hexagonal aluminum telluride (Al2Te3) (P61) by r2SCAN+rVV10 -> magnetic moment per atom 0.00 Bohr magnetons per atom
monoclinic CoCuIn2Sn4 (C2/m) by r2SCAN -> magnetic moment per atom 0.00 Bohr magnetons per atom
hexagonal Ca12RhCu11As12 (P-62m) by HSE06 -> magnetic moment per atom 0.00 Bohr magnetons per atom
orthorhombic TaNiGe (Pnma) by r2SCAN -> magnetic moment per atom 0.00 Bohr magnetons per atom